crystal, system, functional, remark, result
(31-44) twin-matrix interface in HCP titanium, -, LDA + Landauer transport, the same calculation in r2SCAN missed its lab check; its magnetic state is unsure, AR 2.25 fΩ m²; mean reflection coefficient for electrons 59.5 %; Landauer conductance per unit area 0.2642 ×10¹⁵ S/m²
N-terminated rock-salt TaN(111) / Si-terminated fluorite CoSi2(111) junction, "from bottom to top, interface supercell of 13:9 surface cells, strain no more than 0.3%, close-packed rows 14° off those of the crystal before", r2SCAN + Landauer transport, this method missed its lab check on sharp joins of pure metals; an idealized interface; a form of nearly equal energy has another resistance; a layer is distorted or partly rebuilt, AR 8.69 fΩ m²; mean probability of reflection for electrons arriving from the underlying TaN 93.8 %; R̄ (incident from the upper CoSi2) 87.5 %; Landauer conductance per unit area 0.1042 ×10¹⁵ S/m²
"Σ = 33 symmetric tilt grain boundary in face-centred cubic Cu, boundary plane (225), rotation axis [1-10]", -, LAK + Landauer transport, the same calculation in r2SCAN missed its lab check; may include another fault beside the boundary; may depend on the cell's size, AR 0.0902 fΩ m²; mean reflection coefficient for electrons 9.25 %
Σ59 (7-13)[11-2] symmetric tilt grain boundary in bcc W, -, PBEsol + Landauer transport, the same calculation in r2SCAN missed its lab check, AR 1.21 fΩ m²; mean reflection coefficient for electrons 53.2 %; Landauer conductance per unit area 0.4405 ×10¹⁵ S/m²
the Al-terminated θ-CuAl2(110) / 3 atomic planes of N-terminated rock-salt TiN(111) / Al-terminated θ-CuAl2(110) junction, "listed from the bottom up, matched at 7:19:7 surface cells, strained by up to 1.8%, each crystal's close-packed rows turned from the last one's by 10° then 10°", PBEsol + Landauer transport, the same calculation in r2SCAN missed its lab check on sharp joins of pure metals; an idealized interface; a layer is distorted or partly rebuilt; may not be converged; a lower structure may exist, AR 10.6 fΩ m²; mean reflection coefficient for electrons 90.8 %; Landauer conductance per unit area 0.08530 ×10¹⁵ S/m²
Σ9 (7 7 10)/(-1 -1 14)[1-10] asymmetric tilt grain boundary in bcc Ta, -, PBEsol + Landauer transport, the same calculation in r2SCAN missed its lab check; may include another fault beside the boundary; may depend on the cell's size, "AR 1.15 fΩ m²; average electron reflection coefficient, incident from the (7 7 10) grain 67.0 %; average electron reflection coefficient, incident from the (-1 -1 14) grain 67.8 %; Landauer conductance per unit area 0.5841 ×10¹⁵ S/m²"
the fcc Al(111) / B20 CoSi(001) junction, "listed from the bottom up, matched at 15:5 surface cells, strained by up to 3%, each crystal's close-packed rows turned from the last one's by 3°", r2SCAN + Landauer transport, "this method missed its lab check on sharp joins of pure metals; an idealized interface; sensitive to the cell, as the crystal has few channels", AR 19.4 fΩ m²; R̄ (incident from bottom Al) 97.4 %; R̄ (incident from the upper CoSi) 49.2 %; Landauer conductance per unit area 0.03777 ×10¹⁵ S/m²
WC (40-41) twin boundary, -, LAK + Landauer transport, the same calculation in r2SCAN missed its lab check on pure metals' clean boundaries; a lower structure may exist, AR 15.3 fΩ m²; mean reflection coefficient for electrons 75.7 %; Landauer conductance per unit area 0.04952 ×10¹⁵ S/m²